According to r2SCAN, Zr3TiCo2Ge2 (space group Pm) (remark: doubtful: the cell and its end members may not have kept one structure) has an E_mix (ref. Zr₂CoGe and Ti₂CoGe, both Pmc21) of 11.43 meV/atom.